## tetragonal Cu$_{2}$WO$_{4}$ in I4$_{1}$/amd
Meep, on r²SCAN+U with the gap of HSE06 results
wire-grid extinction ratio at 193 nm: 21.8 dB
wire-grid transmittance at 193 nm: 35 %

## trigonal YScTe$_{2}$ in P$\bar{3}$m1
r2SCAN results
volume: 27.7 Å³ per atom